First-principles data

At the optB86b-vdW on r2SCAN geometries level, Au migration by the vacancy mechanism in TaN (space group P-6m2) (on N's site, paired with a vacancy of N, rich limits set by the pure elements or spontaneous vacancies, ignoring other compounds) (remark: the same calculation in r2SCAN missed its lab check; may not be converged with the cell's size; diffusion in real samples may be far faster) shows an activation energy for diffusion including vacancy formation in the tantalum-rich limit of 5.31 eV and an activation energy for diffusion including vacancy formation in the nitrogen-rich limit of 7.98 eV.
According to binary-encounter-Bethe (BEB) theory on G0W0 levels//ωB97X-D3(BJ), gaseous MoCp(allyl) (name: (allyl)(cyclopentadienyl)molybdenum) (remark: not checked against measurements; a ground state's spin is unsure) has a total electron-impact ionization cross section at 8 eV of 0.617 Å², a total electron-impact ionization cross section at 10 eV of 2.10 Å², a total electron-impact ionization cross section at 12 eV of 4.14 Å², a total electron-impact ionization cross section at 15 eV of 7.61 Å², a total electron-impact ionization cross section at 20 eV of 13.5 Å² and a total electron-impact ionization cross section at 30 eV of 21.6 Å².
At the r2SCAN+rVV10 level, a surface Y atom (bonded to 5 O and F, and to O of the adsorbate; 1.2 Å below the adsorbate-free surface's top heavy atom) beside reacted MoO2Cl2 (split into ClMoO2 (on O and Y) and Cl (on Y)) on fluorinated (111)-oriented bixbyite Y₂O₃ surface with 3.1 μ-F per nm² (adsorption density 0.52 nm⁻²) (remark: other products may be lower) shows a smallest bond length d(Y–O) of 2.16 angstrom, a maximum Y–O bond length of 2.78 angstrom, a d_Y-F of 2.33 angstrom and a r(Y_surf–O_ads) of 2.55 angstrom.
At the RPBE//rev-vdW-DF2 level, the reaction Si₂H₆* → 2 SiH₃* on Si-terminated Mo₃Si(110) precovered with 7.4 Br per nm² (1.35 nm² of surface per periodic cell) (remark: the saddle has no imaginary mode on a rigid slab; the layer rearranges into a higher form than its reference, and a lower one may exist; the saddle is mainly another motion than the bond's breaking) shows an ETS relative to the gas-phase reactant of 4.76 eV.
According to RPBE ΔSCF on r2SCAN+rVV10 geometries, a Cl atom (bonded to 4 Cu of the surface) of the adsorbed product of the step SiH2Cl2 → SiH2Cl* + Cl* on Cu(100) (clean surface) (adsorption density 0.99 nm⁻²) (remark: not checked against measurements; the product may have lower forms) has a Cl 2p3/2 binding energy shift relative to Cl bonded to Si in gas-phase SiH₂Cl₂ (work function of the adsorbate-free surface added) of -3.26 eV.
According to PW6B95-D3(BJ)//ωB97X-D3(BJ), the gas-phase conversion of Ga(C₂H₅)₂I to Ga(C₂H₅)I₂ via protonolysis by HI with release of C₂H₆ (remark: the same calculation in ωB97M-V missed its lab check on activation energies) has a ΔH‡ (298 K, singlet path, vs. separated reactants) of 25.5 kJ/mol.
According to r2SCAN on HSE06 geometries, Ga on Al's site next to Li on Al's site in wurtzite AlN (space group P63mc) (charge +1, spin 3/2, about Cs symmetry, nucleus: Al with 4 N at 1.87 to 1.89 Å, 3.81 Å from the atom with the most spin, mean of 2 alike) has a quadrupole coupling constant CQ(²⁷Al) of 3.17 MHz and a site spin magnetisation (Voronoi-cell integration) of -0.003 electrons.
According to HSE06-D3(BJ)//r2SCAN+rVV10, the ligand transfer F* + AlCl(CH3)2 → CH3* + AlFCl(CH3), which hands CH3 to a top Ga atom (originally bonded to 3 F and 2 O; already with 2 CH3 in place of as many F; already 2.8 Å from its original site) on fluorinated β-Ga₂O₃(010) with 11.6 F/nm² (simulation cell with a 1.37 nm² cross-section parallel to the surface) (remark: not checked against measurements; the surface is metastable, as it has a lower form) has an adsorption energy of the unreacted molecule (negative = exothermic) of -1.89 eV.
According to r2SCAN+rVV10//rev-vdW-DF2, the reaction Rh(C2H4)2(acac)* → Rh(CH3C(O)CHC(CH2)O)(C2H4)2* + H* on Rh(211) precovered with 5.6 CH3 per nm² (1.78 nm² cell, acac: acetylacetonate) (remark: the same calculation in rev-vdW-DF2 missed its lab check on clean surfaces' barriers; the slab's lower magnetic state isn't used; it binds differently on the clean surface) has a ΔΔE_TS (covered − clean, each vs. gas phase) of 2.08 eV.
At the one-shot HSE06 on r2SCAN+rVV10 orbitals and geometries level, the 7-cation-layer free-standing (0001) slab of hexagonal wurtzite ZnO (P63mc) (2×2 cell, with 2 × (OH⁻ added on the positive face and H⁺ added on the negative face), doped with 1 Ga for Zn and 1 N for O per 36 Å² cell, dopants in the middle layers) (remark: not checked against measurements) shows a solution energy (taking up β-Ga2O3 and NH3 and giving off wurtzite ZnO and H2O) of 1.295 eV per Ga.
At the LC-ωPBE-D3(BJ)/SMD//B3LYP-D4 level, neutral In–P bond hydrolysis in In(OH)₂(H₂O)–PH₂ (InP cluster model) in water (no additional explicit waters, 1 M etchant, hydrolysis path) (remark: this method missed its lab check; the change with temperature is unreliable; the metal has fewer neighbors than in many solids, so may react far more easily than its film; the metal may hold too few waters; ωB97M-V's barriers on metals are below measured ones) shows a per-bond log10 TST rate (rate in s⁻¹) in water alone at T = 80 °C of -1.9 and a per-bond log10 TST rate (rate in s⁻¹) in water alone at T = 160 °C of -0.2.
According to r2SCAN, a free-standing [0001] nanowire (d = 1.09 nm) of trigonal Cu₂Al₃ (space group P3̄m1) (32-atom Al₁₉Cu₁₃ repeat unit, axial transport at 300 K) (remark: not checked against measurements) has a G_ball (ΔEF = -0.2 eV) of 6.89 G₀, a G_ball (ΔEF = -0.1 eV) of 6.76 G₀, a G_ball (ΔEF = +0.1 eV) of 5.12 G₀ and a G_ball (ΔEF = +0.2 eV) of 7.46 G₀.